Calculated properties

- Pb<sub>4</sub>SSe<sub>4</sub>Sn in #160: PET-MAD-S 1.6 (machine-learned potential) volume 28.6 Å³/atom
- Ge9Si2C in P3m1, Bi substituting for Si (site 2 of 2), 1 in 6: DFT-r2SCAN electronic density of states near the Fermi level (within about 0.4 eV) 0.126 states/eV per atom